Calculated properties

| Crystal | Symmetry | Case | Method | Remark | Result |
|---|---|---|---|---|---|
| cubic CrInCs2Cl6 | Fm-3m | - | TPSS | not the ground state | theoretical bandgap 1.58 eV |
| monoclinic Sc7Y3 | C2/m | - | LDA | doubtful: it includes the strain energy of another functional's geometry | ΔH_f 0.09 eV atom⁻¹ |
| monoclinic GaIn2Sb3 | Cm | neutral Sb self-interstitial (Sb_i), 30-atom cell, from the pure elements | PET-OMat-S (machine-learned potential) | - | formation energy E_f 2.05 eV |
| monoclinic ordered Cd0.375Hg0.625Te | Cm | neutral Te vacancy defect (v_Te) (site 5 of 8), 32-atom cell, from the pure elements | PBEsol | - | formation energy E_f 1.91 eV |
| CdZn4Se4Te | R3m | (11-20) surface, 6.1 Å film | HISS+SOC | doubtful: it includes the strain energy of another functional's geometry | surface energy per unit area 0.33 J m-2 |
| tetragonal AgY3Mg2(110) surface | P4/mmm | 7.8 Å film | PBEsol | - | theoretical bandgap 0.00 eV |
| tetragonal IrCa4(001) surface | I41/amd | 8.1 Å film | r2SCAN | - | surface energy per unit area 0.54 J m-2 |
| CaRh2P2 | I4/mmm | As substituting for P, 25% As | r2SCAN | - | unit-cell parameter a 4.045 Å; unit-cell edge length c 9.872 Å; avg. dopant–NN distance (5 neighbors) 2.465 Å; volumetric strain based on volume per atom 3.643 % |
| trigonal PtScMg | P31m | Au at the Pt position (Au_Pt) (next to 6 Mg and 3 Sc), 1 in 18 | r2SCAN | - | unit-cell parameter a 7.085 Å; unit-cell edge length c 3.921 Å; avg. dopant–NN distance (9 neighbors) 2.775 Å; volumetric strain based on volume per atom 0.330 % |
| rhombohedral Rh4VMg3(10-10) surface | R-3m | 3.7 Å film | r2SCAN | - | mean density of states in a window of roughly ±0.2 eV centred on E_F 0.611 states/eV per atom |
| orthorhombic ZrCs2O3 | Cmcm | Ta at the Zr position (Ta_Zr), 1 in 6 | r2SCAN | - | unit-cell parameter a 11.34 Å; b-axis length 7.779 Å; unit-cell edge length c 5.893 Å; avg. dopant–NN distance (5 neighbors) 1.959 Å; volumetric strain based on volume per atom -0.473 % |
| hexagonal AuYSi | P-6m2 | neutral Si-on-Au antisite (Si_Au), 36-atom cell, from the pure elements | r2SCAN | - | formation energy E_f 0.54 eV |